Calculated properties

We ran harmonic transition-state theory on RPBE//rev-vdW-DF2 on CH3CH(CH3)OH* → CH3C(CH3)OH* + H* on Ru(0001) precovered with 9.8 CO/nm² (1.02 nm² of surface per periodic cell) (remark: the barrier may be too high, as the path starts above the reactants' lowest state; the barrier may be too low, as DFT didn't follow the whole path; any barrier to entering the layer is left out; may be too fast, as any rise to the separated fragments isn't counted) and found that its log10 of the reaction probability per collision from the gas (300 °C, if the layer doesn't block it) is -20.4.

When 2H-MoTe2 (space group P63/mmc) with Nb replacing 4.17% of the Mo atoms (5.4×10²⁰ cm⁻³) (non-SOC calculation, bulk layered phase, ordered array of charge-neutral dopants, undoped lattice constants from r2SCAN+rVV10) is calculated with LAK on r2SCAN+rVV10 geometries (remark: not checked against measurements), the shift of the valence band edge on doping (aligned at the host's cores) is 0.050 eV, the spectral weight kept by the valence band edge is 97 %, the share of the valence band edge on Nb is 3.1 %, the shift of the conduction band edge on doping (aligned at the host's cores) is 0.025 eV, the spectral weight kept by the conduction band edge is 98 % and the share of the conduction band edge on Nb is 1.0 %.

When the 108 O atoms in amorphous indium-gallium oxide (2:1 In:Ga) (defect-free, melt-quenched sample 3) is calculated with r2SCAN with semicore states (remark: such values missed their lab check; a learned potential made the glass), the mean size of the quadrupole coupling C_Q of ¹⁷O (over all) is 3.56 MHz, the mean size of the quadrupole coupling C_Q of ¹⁷O (over the 52 bonded to 3 metals) is 4.76 MHz and the mean size of the quadrupole coupling C_Q of ¹⁷O (over the 54 bonded to 4 metals) is 2.45 MHz.

We ran r2SCAN + T-matrix and Boltzmann transport on Mn on Si's site in diamond cubic Si in Fd-3m (charge +1, 2 unpaired electrons, no free-carrier scattering, 1e20 defects/cm³) (remark: this method missed its lab check on dopants that give free carriers; leaves out scattering by the defect's spin or reorientation) and found that its mean phonon-defect scattering rate from the mass change alone (1 THz) is 0.025 ns⁻¹, its mean phonon-defect scattering rate from the mass change alone (1.5 THz) is 0.15 ns⁻¹, its mean phonon-defect scattering rate from the mass change alone (2 THz) is 0.57 ns⁻¹, its mean phonon-defect scattering rate from the mass change alone (3 THz) is 7.3 ns⁻¹, its mean phonon-defect scattering rate from the mass change alone (4 THz) is 40 ns⁻¹ and its mean phonon-defect scattering rate from the mass change alone (6 THz) is 23 ns⁻¹.

We ran HSE06 hybrid DFT on Ta_{Hf}-H_{i} in monoclinic HfO2 (N↑ − N↓ equivalent to 0 μB at q = +2 and 1 μB at q = +1, higher-lying local minimum at q = +1) (remark: one charge is never the lowest (negative U); the pair isn't bound at some charges; such energies were too low in their lab check) and found that its vertical emission energy if radiative (electron capture at charge +2) is 0.48 eV and its vertical photoionization energy (electron release from charge +1) is 2.24 eV.

We ran r2SCAN+rVV10 on the band of the symmetric C-H stretch of CH3 bonded to C (6 modes per cell) at the reacting site after the step N-H* + Mo(NtBu)2(NMe2)2 → N-Mo(NtBu)2(NMe2)* + HNMe2 on β-Si3N4(0001) with 6.0 NH2/nm² and 6.0 NH/nm² (cell covering 1.5 square nanometres) (remark: not checked against measurements; the product may have lower forms) and found that its infrared intensity (per cell, field normal to the surface) is 44 km/mol.

We ran HSE06 hybrid DFT on an Os_{Zr} center in m-ZrO2 (charge 0, spin 1, about C1 symmetry, nucleus: Os with 6 O at 1.92 to 2.15 Å, part of the defect and with the most spin) (remark: transition-metal guests' couplings missed their lab check; the orbital term is left out, and may be large; the isotropic part lacks core polarization; in a test radical the isotropic part was over 25% off the all-electron value) and found that its axial ¹⁸⁹Os hyperfine coupling b (A∥ = a + 2b) is 47.6 MHz.

When SiI2N(CH3)2* → SiIN(CH3)2* + I* on the Si/Ti-terminated C54-TiSi2(131) surface (lattice parameters a < b < c) is calculated with harmonic transition-state theory on RPBE//rev-vdW-DF2 (remark: an adsorbate has partly split; no saddle was found on the path), the log10 of the forward rate constant in s⁻¹ (200 °C) is 12.9, the log10 of the forward rate constant in s⁻¹ (300 °C) is 13.0 and the log10 of the forward rate constant in s⁻¹ (400 °C) is 13.1.

When the reaction Ge-H* + SiH2Cl2 → Ge-SiH2Cl* + HCl (ligand exchange on a hydrogen-ended surface) on Ge(100)-(2×1), with one H on each dimer atom (1.28 nm² cell) is calculated with r2SCAN+rVV10 (remark: not checked against measurements), the adsorption energy before reaction (negative if bound) is -0.29 eV, the reaction energy (from the separated reactants to the separated products) is 0.52 eV, the reaction energy (from the separated reactants to the adsorbed products, before desorption) is 0.28 eV and the desorption energy of the gaseous product is 0.24 eV.

We ran PBEsol on HSE06 geometries on a Cr_{Al} center in alpha-Al2O3 (charge +2, spin 1/2, about C1 symmetry, nucleus: O with 1 Cr at 1.78 Å and 3 Al at 1.92 to 2.16 Å, 1.78 Å from the atom with the most spin) and found that its isotropic ¹⁷O hyperfine coupling a is 2.22 MHz, its axial ¹⁷O hyperfine coupling b (A∥ = a + 2b) is -11.2 MHz, its quadrupole coupling eQVzz/h of ¹⁷O is -2.74 MHz and its net spin on the atom (in its Voronoi cell) is 0.019 electrons.

We ran LAK with a full core hole on r2SCAN geometries on an O atom (neighbours Zn at 1.93 Å (which has 4 O), In at 2.08 Å (5 O), In at 2.09 Å (5 O)) in amorphous In-Ga-Zn oxide (In:Ga:Zn = 3:1:1) (defect-free, quenched sample 8, 1 eV broadening, energy scale calibrated to ZnO's measured peak) (remark: not checked against measurements; a learned potential made the glass) and found that its peak cross-section of the O K-edge absorption (1st of 3 peaks) is 1.08 Mb, its peak cross-section of the O K-edge absorption (2nd of 3 peaks) is 0.43 Mb and its peak cross-section of the O K-edge absorption (3rd of 3 peaks) is 0.62 Mb.

When the band of the bend of CH bonded to two C and Pt (mixed with the C-C stretch of CH bonded to two C and Pt; the 2nd highest in wavenumber of 4 such; one mode per cell) at the reacting site after the step Pt(MeCp)Me3 → C9H15Pt* + H* (Pt(MeCp)Me3 dissociates at a C-H bond of the ring's methyl) on Ir(111) (clean) (cell covering 1.0 square nanometres) is calculated with rev-vdW-DF2 (remark: such values missed their lab check in r2SCAN+rVV10; the product may have lower forms), the harmonic wavenumber is 1048 cm-1.

We ran HSE06 on r2SCAN geometries on an O atom (bonded to 4 In; 2.87 Å from the defect) at interstitial H (charge -1; as H on metal; nearest metals In at 2.1 Å, In at 2.2 Å, In at 2.4 Å, In at 2.5 Å and In at 3.2 Å) in amorphous In2O3 (remark: such values missed their lab check; a learned potential made the glass; usually not the lowest form at this charge; includes a lasting rearrangement of the glass) and found that its quadrupole coupling C_Q of ¹⁷O is -3.29 MHz.

When Mn_{Ga}-V_{N} in alpha-GaN (N↑ − N↓ equivalent to 4 μB at q = +1 and 5 μB at q = 0, higher-lying local minimum at q = +1) is calculated with HSE06 hybrid DFT (remark: such barriers missed their lab check, and real ones can be far lower), the classical capture barrier from the configuration-coordinate curves (electron capture at charge +1) is 0.77 eV, the Marcus capture barrier (electron capture at charge +1) is 1.00 eV and the Marcus capture barrier (hole capture at charge 0) is 0.01 eV.

When the Pt-O complex (substitutional Pt and off-center substitutional O on two Ni sites) in NiSi in Pnma (MnP prototype, 96-site cell, pair distance d = 3.63 Å vs 2.69 Å between their ideal sites, no host neighbors in common, O 3-fold coordinated by Si) is calculated with r2SCAN meta-GGA, the change in the relaxation volume on pairing is -0.3 Å³, the largest displacement of a host atom is 0.31 Å, the Bader charge of Pt is -1.63 e, the shortest Pt-Si distance is 2.37 Å, the displacement of Pt off the lattice site is 0.04 Å and the Bader charge of O is -1.73 e.

We ran PBEsol ΔSCF on r2SCAN+rVV10 geometries on a Cl atom (bonded to Mo) of intact adsorbed MoO2Cl2 on hydroxylated anatase TiO2(001), with 4.7 terminal OH per nm² (coverage 0.78 per nm²) (remark: not checked against measurements; the real surface's full reconstruction is left out) and found that its core-level Cl 2p3/2 binding-energy shift (relative to Cl bonded to Mo in gaseous MoO2Cl2) is -1.65 eV.

When the Cu-F complex (substitutional Cu and off-center substitutional F on two Mo sites) in Mo in Im-3m (108-site supercell, pair separation 2.58 Å, lattice-site separation 2.73 Å, 1 common host neighbor, F coordinated by 4 Mo) is calculated with PBEsol on rescaled r2SCAN geometries (remark: the same calculation in r2SCAN missed its lab check on indium's pairs in Cu and Ag; may include binding to the vacancy beside F; the interaction reaches far, so further shells and periodic images may matter), the binding energy (positive if they attract) is 0.533 eV.

We ran r2SCAN meta-GGA on the 12 non-hydroxyl O atoms (those within 4 Å of the defect) at interstitial H (charge -1; as a hydroxyl; nearest metals Ga at 2.5 Å, Zn at 2.7 Å, In at 2.7 Å, Ga at 3.0 Å and In at 3.0 Å) in amorphous In-Ga-Zn-O (In:Ga:Zn = 1:4:1) (remark: not checked against measurements; a learned potential made the glass; it may ionize in a larger cell; metals trap two of the electrons, and in HSE06 such forms are almost never as stable as charge +1; includes a lasting rearrangement of the glass; without the cell's charged background, about 0.2 eV higher per unit of positive charge) and found that its mean initial-state O 1s binding-energy shift (relative to the same atoms without the defect) is -0.22 eV.

We ran HSE06 hybrid DFT on a missing aluminum atom near the interface of Al0.25Ga0.75N coherently grown on GaN(0001) (Al0.25Ga0.75N side of interface 2, which is the N-polar (000-1) face of GaN, 3.5 Å in, 4 N nearest neighbours) (remark: one site in one model; a broken-symmetry spin state; this method missed its lab check) and found that its effective correlation energy U (charge 0) is 0.71 eV.

When a free-standing 1.1 nm thick (110) film of Os2Al3 in I4/mmm (5 atomic layers, 300 K, current along [1-10], by projection on atomic spheres) is calculated with r2SCAN meta-GGA, the share of the ballistic conductance (layer 1 from the top, Al/Os) is 30.0 %, the share of the ballistic conductance (layer 2 from the top, Al/Os) is 14.2 % and the share of the ballistic conductance (layer 3 from the top, Al/Os) is 11.7 %.

We ran harmonic transition-state theory on RPBE//rev-vdW-DF2 on *SiBr3N(CH3)2 decomposition to *N(CH3)2 + *SiBr3 over the Si-terminated (021) facet of ZrSi2 (lattice constants c < a < b) (remark: only an estimate, as no saddle converged; the reactant is unbound in this method, so this means little) and found that its log10 of the forward rate constant in s⁻¹ (200 °C) is -3.5, its log10 of the forward rate constant in s⁻¹ (300 °C) is -0.7 and its log10 of the forward rate constant in s⁻¹ (400 °C) is 1.3.

When the band of the O-H stretch of OH bonded to Si (one mode per cell) at the reacting site before the step O-SiMe3* + ZrCl4 → O-ZrCl3* + SiMe3Cl (earlier: SiMe3(NMe2) binds at O-H and loses NMe2 as HNMe2) on α-cristobalite SiO2(101) surface with 4.9 single silanol groups per nm² (cell covering 1.6 square nanometres) is calculated with rev-vdW-DF2 (remark: not checked against measurements), the infrared intensity (per cell, field normal to the surface) is 30 km/mol.

We ran harmonic transition-state theory on r2SCAN+rVV10//rev-vdW-DF2 on the surface reaction Si2Cl6* → SiCl2SiCl3* + Cl* on silicon-terminated tetragonal MoSi2(112) precovered with 1.8 C6H6/nm² (1.65 nm² of surface per periodic cell) (remark: the same calculation in rev-vdW-DF2 missed its lab check on clean surfaces' barriers; may be too fast, as any rise to the separated fragments isn't counted) and found that its log10 of the forward rate constant in s⁻¹ (200 °C) is 4.6, its log10 of the forward rate constant in s⁻¹ (300 °C) is 5.9, its log10 of the forward rate constant in s⁻¹ (400 °C) is 6.8 and its log10 of the reaction probability per collision from the gas (300 °C, if the layer doesn't block it) is -5.0.

When B trapped at a vacancy of N in TaN in P-62m (B next to 5 Ta) is calculated with r2SCAN+rVV10 on rescaled r2SCAN geometries (remark: not checked against measurements), the binding energy of interstitial B to the vacancy (positive if they attract, without zero-point energy) is 4.76 eV and the binding energy of interstitial B to the vacancy (positive if they attract, with zero-point energy from r2SCAN) is 4.76 eV.

We ran HSE06 hybrid DFT on Be on Si's site next to Ti on Si's site in 4H-SiC in P63mc (on the hexagonal site of Si and the quasi-cubic site of Si, net spin 1 μB at charge -1 and 0 μB at charge -2) (remark: the carrier changes its orbital on the way; such barriers missed their lab check, and real ones can be far lower) and found that its classical capture barrier from the configuration-coordinate curves (electron capture at charge -1) is 0.66 eV and its Marcus capture barrier (electron capture at charge -1) is 1.07 eV.

We ran r2SCAN-D4//ωB97X-D3(BJ) on the gas-phase dissociative electron attachment e⁻ + AsMe2(tBu) → AsMe(tBu)⁻ + CH3 (remark: not checked against measurements) and found that its thermochemical threshold energy at 0 K is 1.74 eV.

We ran HSE06-D3(BJ)//r2SCAN+rVV10 with a ωB97M-V cluster correction on the reaction NH2* → NH* + H* (decomposition of an adsorbed fragment; the group's H moves to a surface C atom that is bonded to its site) at two bonded surface atoms (C-NH2 and bare C) on diamond(110) with H covering the rest of the surface (calculated in a cell of 1.07 square nanometers) (remark: not checked against measurements) and found that its reaction energy is -0.03 eV.

We ran r2SCAN with HSE06 band edges on a Ti_{Al} center in ordered AlSb0.125As0.875 in F-43m (ordered-alloy host, Wyckoff position 16e, coordinated by 4 As atoms (mean bond length 2.48 Å)) (remark: less sure for a partly filled d or f shell; this method missed its lab check) and found that its transition level above valence band (+1/0) is 0.69 eV, its transition level below conduction band (+1/0) is 0.96 eV, its transition level above valence band (0/-1) is 1.47 eV and its transition level below conduction band (0/-1) is 0.19 eV.

When randomly distributed substitutional Cu on Rh sites in Rh in Fm-3m (defect-to-lattice-site ratio 5.8:100) is calculated with DFT (PBEsol), the density is 12.5 g/cm³ and the volume change from the perfect crystal with as many sites (uncertain by 0.5 points or more) is -0.7 %.

We ran r2SCAN molecular dynamics on the recoil ejection of MoO from the surface of monolayer of MoS2, then modified (S replaced by 2 O: 8.6 per nm²) (kick along the outward normal to the group MoO as a whole with ligands that it shared with its neighbours, which has 3 Mo-S, 3 Mo-O and 1 O-Mo bonds to the surface and whose Mo lies 3.35 Å below the highest atom, 1.40 nm² cell at 0 K) (remark: not checked against measurements; the threshold for a recoil of one of its atoms alone could be quite different) and found that its threshold recoil energy (at which the Mo leaves as MoO2) is 11.7 eV.

We ran PBEsol on r2SCAN+rVV10 geometries on a shorted capacitor of polar (Pca21) Hf0.5Zr0.5O2 (001) between Ti-ended TiN(111) electrodes (8 cation planes thick, ordered alloy, rock-salt TiN strained to fit the film, abrupt single-domain model, polarization counted from cubic fluorite) (remark: the same calculation in r2SCAN+rVV10 missed its lab check; includes any change in the interface's bonding) and found that its change in the electron barrier on polarization switching (pointing away from the electrode minus toward it) is 0.47 eV.

We ran r2SCAN meta-GGA on Co substituting for Zr at the cation-centred (111) coherent twin boundary in ZrN in Fm-3m and found that its magnetic moment of Co (on the site nearest the fault plane) is 1.44 μB and its magnetic moment of Co (far from the fault) is 1.99 μB.